Computed values

Task: estimate the r2SCAN result for Ca₂SiS₈O₂₈ (No. 14).
Answer: electric field gradient Vzz at Ca 1.87 ×10²¹ V/m², asymmetry parameter η of the Ca EFG tensor 0.64, Ca quadrupolar coupling constant CQ (absolute value) 1.85 MHz, position of the highest-frequency peak in the calcium NQR spectrum 0.379 MHz, electric field gradient Vzz at Si 0.98 ×10²¹ V/m² and asymmetry parameter η of the Si EFG tensor 0.36

Task: estimate the r2SCAN result for Hf2Nb4C3S3 (C2/c).
Answer: electric field gradient Vzz at Hf 1.14 ×10²¹ V/m², asymmetry parameter η of the Hf EFG tensor 0.79, Hf quadrupolar coupling constant CQ (absolute value) 93.0 MHz and position of the highest-frequency peak in the hafnium NQR spectrum 18.6 MHz

Q: What does r2SCAN give for In₂AgIr₂La₅ (No. 127)?
A: The electric field gradient Vzz at Ag is -1.86 ×10²¹ V/m², the asymmetry parameter η of the Ag EFG tensor is 0.00, the electric field gradient Vzz at In is 6.15 ×10²¹ V/m², the asymmetry parameter η of the In EFG tensor is 0.18, the In quadrupolar coupling constant CQ (absolute value) is 115 MHz and the position of the highest-frequency peak in the indium NQR spectrum is 19.1 MHz.

Q: What does r2SCAN give for InIrRhHf (No. 119)?
A: The electric field gradient Vzz at In is 0.61 ×10²¹ V/m², the asymmetry parameter η of the In EFG tensor is 0.00, the In quadrupolar coupling constant CQ (absolute value) is 11.4 MHz and the position of the highest-frequency peak in the indium NQR spectrum is 1.90 MHz.

Q: What does r2SCAN give for Zr₂HfLi₆N₆ (No. 162)?
A: The electric field gradient Vzz at Li is 0.015 ×10²¹ V/m², the asymmetry parameter η of the Li EFG tensor is 0.42, the Li quadrupolar coupling constant CQ (absolute value) is 0.014 MHz, the position of the highest-frequency peak in the lithium NQR spectrum is 0.007 MHz, the electric field gradient Vzz at Hf is 5.14 ×10²¹ V/m² and the asymmetry parameter η of the Hf EFG tensor is 0.00.

Q: What does r2SCAN+U+rVV10 give for CrTl₄Br₇ (No. 12)?
A: The electric field gradient Vzz at Cr is 3.33 ×10²¹ V/m², the asymmetry parameter η of the Cr EFG tensor is 0.12, the Cr quadrupolar coupling constant CQ (absolute value) is 12.1 MHz and the position of the highest-frequency peak in the chromium NQR spectrum is 6.06 MHz.

Q: What does r2SCAN+rVV10 give for TlHgScCl6 (P-31c)?
A: The electric field gradient Vzz at Cl is -7.09 ×10²¹ V/m², the asymmetry parameter η of the Cl EFG tensor is 0.54, the Cl quadrupolar coupling constant CQ (absolute value) is 14.0 MHz and the position of the highest-frequency peak in the chlorine NQR spectrum is 7.33 MHz.

Q: What does r2SCAN give for Ni₂SrSb₂ (No. 129)?
A: The electric field gradient Vzz at Sr is 1.19 ×10²¹ V/m², the asymmetry parameter η of the Sr EFG tensor is 0.00, the Sr quadrupolar coupling constant CQ (absolute value) is 8.81 MHz and the position of the highest-frequency peak in the strontium NQR spectrum is 1.47 MHz.

Task: estimate the r2SCAN+U+rVV10 result for MnK₂Br₄Cl₂ (No. 12).
Answer: electric field gradient Vzz at K -0.47 ×10²¹ V/m², asymmetry parameter η of the K EFG tensor 0.18, K quadrupolar coupling constant CQ (absolute value) 0.687 MHz, position of the highest-frequency peak in the potassium NQR spectrum 0.345 MHz, electric field gradient Vzz at Mn -1.40 ×10²¹ V/m² and asymmetry parameter η of the Mn EFG tensor 0.02

Task: estimate the r2SCAN+rVV10 result for Sn₃MgCa₂Te₆ (No. 12).
Answer: electric field gradient Vzz at Ca 0.30 ×10²¹ V/m², asymmetry parameter η of the Ca EFG tensor 0.42, Ca quadrupolar coupling constant CQ (absolute value) 0.293 MHz, position of the highest-frequency peak in the calcium NQR spectrum 0.062 MHz, electric field gradient Vzz at Mg -0.58 ×10²¹ V/m² and asymmetry parameter η of the Mg EFG tensor 0.16

Q: What does r2SCAN+rVV10 give for Fr2BiInI6 (Fm-3m)?
A: The electric field gradient Vzz at Fr is 0.00 ×10²¹ V/m², the electric field gradient Vzz at Bi is 0.00 ×10²¹ V/m², the electric field gradient Vzz at In is 0.00 ×10²¹ V/m², the electric field gradient Vzz at I is 41.6 ×10²¹ V/m², the asymmetry parameter η of the I EFG tensor is 0.00 and the I quadrupolar coupling constant CQ (absolute value) is 693 MHz.

Task: estimate the r2SCAN result for Na3Pu3SnS8 (R-3m).
Answer: electric field gradient Vzz at Na -0.21 ×10²¹ V/m², asymmetry parameter η of the Na EFG tensor 0.43, Na quadrupolar coupling constant CQ (absolute value) 0.532 MHz, position of the highest-frequency peak in the sodium NQR spectrum 0.274 MHz, electric field gradient Vzz at Sn -1.32 ×10²¹ V/m² and asymmetry parameter η of the Sn EFG tensor 0.00